Computed values

[DFT (r2SCAN)] cubic Ba2ScAuO6 (Fm-3m, cubic) (remark: doubtful): hole mass (harmonic mean over directions) = 2.934 m_e
[hybrid DFT (HSE06)] tetragonal W2IrNi (P4/mmm, tetragonal): elastic Debye temperature = 402.5 K
[DFT (LDA)] MgBeSe2 (P-4m2): volume = 20.7 Å³ per atom
[TM] rhombohedral Mg2Zn3S5 (R3m, rhombohedral) (remark: doubtful: it includes the strain energy of another functional's geometry): energy of formation = -1.04 eV per atom
[MACE-MPA-0 (machine-learned potential)] rhombohedral ZnHfO3 (R-3, rhombohedral): volume = 11.9 Å³ per atom
[HSE12s] tetragonal Au2AgIn2Sn (P-4m2, tetragonal), -2.25% biaxial strain in the (001) plane: lowest optical phonon at the zone centre (negative if imaginary) = 42.12 cm⁻¹
[DFT (r2SCAN)] NaRb2TlBr6 (R-3), on the lattice of NaRb2TlCl6: theoretical smallest direct gap = 1.976 eV
[HSEsol] orthorhombic TiRh (Cmcm, orthorhombic), on the lattice of VRh: density of states within about 0.4 eV of the Fermi level = 0.564 states/eV per atom
[HISS] trigonal CuIn2SnBi (P3m1, trigonal), on the lattice of AuIn2SnBi: lowest optical phonon at the zone centre (negative if imaginary) = 26.00 cm⁻¹
[DFT (r2SCAN)] cubic Fr2LuAgBr6 (Fm-3m, cubic): lowest optical phonon at the zone centre (negative if imaginary) = 26.02 cm⁻¹, mean electronic relative permittivity = 3.435, long-wavelength refractive index (mean over directions) = 1.853, birefringence (extraordinary less ordinary index) = 0.000
[DFT-PBEsol] cubic AlNbO4 (F-43m, cubic): volume = 23.7 Å³ per atom
[DFT (r2SCAN)] monoclinic Na2MoO2Se2 (C2/c, monoclinic): lowest optical phonon at the zone centre (negative if imaginary) = 33.25 cm⁻¹, mean electronic relative permittivity = 4.024, long-wavelength refractive index (mean over directions) = 2.006
[DFT (r2SCAN)] CdGa4P4Se (R3m), on the lattice of CdGa4As4Se (remark: without LO-TO splitting): top optical phonon = 341 cm⁻¹
[SG4] rhombohedral CsLaO2 (R-3m, rhombohedral) (remark: without LO-TO splitting): top optical phonon = 407 cm⁻¹
[HISS] tetragonal Na2CaMgAs2 (P-4m2, tetragonal): theoretical band gap = 1.98 eV
[GFN1-xTB (tight binding)] trigonal SnGe4Si7 (P3m1, trigonal): elastic constant C44 = 31.08 GPa, Poisson's ratio (Hill average) = 0.299, Vickers hardness (empirical estimate) = 5.321 GPa, longitudinal speed of sound in a polycrystal = 5.850 km/s, transverse speed of sound in a polycrystal = 3.133 km/s, elastic Debye temperature = 364.4 K